{"formula": "Zr2Sn", "sg": "#194", "xc": "DFT-r2SCAN", "formation energy [eV/atom]": -0.54}
{"formula": "U2Hf", "sg": "#191", "xc": "DFT-HSE06", "formation energy [eV/atom]": 0.10}
{"formula": "Cs4NiO4", "sg": "C2/m", "xc": "SCAN+rVV10", "remark": "doubtful: it includes the strain energy of another functional's geometry", "formation energy [eV/atom]": -1.30}
{"formula": "K3SF", "sg": "#221", "xc": "WC", "formation energy [eV/atom]": -1.68}
{"formula": "NiMnSb2O8", "sg": "Cmmm", "xc": "DFT-PBEsol", "formation energy [eV/atom]": -1.42}
{"formula": "ZrMnGe", "sg": "I4/mmm", "xc": "MACE-MPA-0 (machine-learned potential)", "formation energy [eV/atom]": -0.58}
{"formula": "Fe2Co2Pt5Au3", "sg": "Cm", "xc": "DFT-PBEsol", "formation energy [eV/atom]": -0.01}
{"formula": "Au5Zn3", "sg": "#123", "xc": "DFT-PBEsol", "formation energy [eV/atom]": -0.18}
{"formula": "V5Co6Si", "sg": "#65", "xc": "BEEF-vdW", "remark": "doubtful: it includes the strain energy of another functional's geometry", "formation energy [eV/atom]": -0.19}
{"formula": "ordered Sn0.5Si0.5O2", "sg": "#216", "xc": "DFT-PBEsol", "formation energy [eV/atom]": -2.01}
{"formula": "Hf3V4N7", "sg": "C2/m", "xc": "r²SCAN+SOC", "formation energy [eV/atom]": -1.48}
{"formula": "TaVS4", "sg": "#12", "xc": "r²SCAN+D3(BJ)", "formation energy [eV/atom]": -1.21}
{"formula": "ordered KZn1.5Cd2.5PAs2", "sg": "#42", "xc": "DFT-r2SCAN", "formation energy [eV/atom]": -0.30}
{"formula": "Pd3IrGe4", "sg": "C2/m", "xc": "AM05", "remark": "doubtful: it includes the strain energy of another functional's geometry", "formation energy [eV/atom]": -0.35}
{"formula": "Sr2MnNbO6", "sg": "#87", "xc": "DFT-r2SCAN", "formation energy [eV/atom]": -3.02}
{"formula": "BaTi2AlO6", "sg": "Cm", "xc": "TM", "remark": "doubtful: it includes the strain energy of another functional's geometry", "formation energy [eV/atom]": -2.95}
{"formula": "LiSc2CSn", "sg": "P4/mmm", "xc": "LAK", "formation energy [eV/atom]": -0.46}
{"formula": "ZrTi2PtSi4", "sg": "#6", "xc": "DFT-HSE06", "remark": "doubtful: it includes the strain energy of another functional's geometry", "formation energy [eV/atom]": -0.67}
{"formula": "La5As4Bi", "sg": "#166", "xc": "DFT-PBEsol", "formation energy [eV/atom]": -1.44}
{"formula": "Au2Al", "sg": "#194", "xc": "DFT-r2SCAN", "formation energy [eV/atom]": -0.25, "experimental value": "Au2Al (phase not stated): formation enthalpy = -25 kcal/mol (298 K)"}
{"formula": "Ru7Co", "sg": "Fm-3m", "xc": "DFT (LDA)", "remark": "doubtful: it includes the strain energy of another functional's geometry", "formation energy [eV/atom]": 0.15}
{"formula": "C30H12O4", "sg": "#2", "xc": "rVV10", "formation energy [eV/atom]": -0.23}
{"formula": "Sc2ZrIn", "sg": "#123", "xc": "LAK", "formation energy [eV/atom]": -0.27}
{"formula": "Ba2MgCd4Al3", "sg": "P-4m2", "xc": "DFT-r2SCAN", "formation energy [eV/atom]": -0.25}
{"formula": "ZrRuCuAl", "sg": "F-43m", "xc": "MACE-MPA-0 (machine-learned potential)", "formation energy [eV/atom]": -0.43}
{"formula": "Mg3Zn3Se5Te", "sg": "P3m1", "xc": "DFT-PBEsol", "formation energy [eV/atom]": -0.87}
{"formula": "CaIn2", "sg": "#166", "xc": "SCAN", "remark": "doubtful: it includes the strain energy of another functional's geometry", "formation energy [eV/atom]": -0.34}
{"formula": "GeSSe", "sg": "Ima2", "xc": "rVV10", "formation energy [eV/atom]": -0.26}
{"formula": "Cu3In2Sb", "sg": "#38", "xc": "DFT-r2SCAN", "formation energy [eV/atom]": 0.15}
{"formula": "Sn3Mg2SeTe4", "sg": "#160", "xc": "PET-MAD-S 1.6 (machine-learned potential)", "formation energy [eV/atom]": -0.58}
{"formula": "WO3 (tungsten(VI) oxide)", "sg": "#221", "xc": "DFT-r2SCAN", "formation energy [eV/atom]": -2.28, "experimental value": "formation enthalpy = -843 kJ/mol (ReO3 type)"}
{"formula": "La2ScAlO6", "sg": "#148", "xc": "DFT-HSE06", "formation energy [eV/atom]": -3.60}